Computed values

MoW3S6Se2 in Cm, atomically thin sheet, number of layers: 2 | optB88-vdW (remark: doubtful) | electron affinity 4.03 eV
B1 aluminum nitride (110) surface, 10.0-Å-thick slab | PBEsol | electron affinity 3.51 eV [expt.: AlN (wurtzite, P63mc): electron affinity 1.9 eV (298 K)]
β-Si3N4 in P63/m, (0001) surface, 5.9 Å film | HSE06@PBE | electron affinity 3.48 eV [expt.: Si3N4 (amorphous): electron affinity 2.1 eV]
tantalum pentoxide (010) surface in Cmmm, 19.5-Å-thick slab | PW91 | electron affinity 4.65 eV [expt.: Ta2O5 (phase not stated): electron affinity 3.2 eV]
zirconia, slab model of the (100) surface, ~8 Å thick | RPBE | electron affinity 3.47 eV
InCu3O2 in R-3m, (0001) surface, 13.0 Å film | PBEsol | electron affinity 4.04 eV
TiSc2SiO7 (010) surface in Cm, 13.0-Å-thick slab | PBEsol | electron affinity 2.46 eV
AlGaIn2Sb4 (010) surface in Cm, 4.5-Å-thick slab | PW91 | electron affinity 3.56 eV
Ge2Sb2Se5 in P-3m1, atomically thin sheet, number of layers: 2 | rev-vdW-DF2 | electron affinity 4.91 eV
HInO2 in Pmn21, (100) surface, 6.7 Å film | PBE+D3 | electron affinity 5.10 eV
fluorite-type strontium fluoride (111) surface, 13.5-Å-thick slab | PBEsol | electron affinity 1.40 eV
BiSb3SeSTe4, atomically thin sheet | PBEsol | electron affinity 4.38 eV